DFT-PBEsol run on Hf2PtNiSi4 (space group Pm, No. 6) finished: volume = 14.6 Å³/atom
N12 run on Sb3Ga3N5As (space group P3m1), -0.5% biaxial strain in the (0001) plane finished: density of states within about 0.4 eV of the Fermi level = 0.235 states/eV per atom
DFT (r2SCAN) run on RuCo3GeSi3 (space group R3) finished: magnetic moment = 0.15 μB/atom
DFT (r2SCAN) run on Sc6AsN5 (space group P31m, No. 157), +1% equibiaxial strain in (0001) finished: calculated smallest direct gap = 2.150 eV
DFT-PBEsol run on chalcopyrite LiInSe2 finished: hole mass (harmonic mean over directions) = 0.445 m_e
rSCAN run on MnPdSeS3 (space group Cm), -0.8% uniaxial strain along [010] finished: magnetic moment = 0.49 μB/atom
hybrid DFT (HSE06) run on TiSn2 (space group Fddd, No. 70) finished: calculated band gap = 0.00 eV
LAK run on Pt2Ru2GeSi3 (space group Pm), on the lattice of Pt2Ni2GeSi3 finished: density of states within about 0.2 eV of the Fermi level = 0.533 states/eV per atom
GW (G0W0@PBEsol) run on P2OS2 (space group C2/m) finished: calculated smallest direct gap = 1.947 eV
DFT-PBEsol run on NbSi4C5 (space group R3m) finished: formation energy = -0.09 eV/atom
DFT (LDA) run on AgZnInTe3 (space group Cm, No. 8) finished: volume = 30.3 Å³/atom
hybrid DFT (HSE06) run on CoPt2Cu3 (space group Pmmm, No. 47), +1.5% equibiaxial strain in (001) finished: calculated band gap = 0.00 eV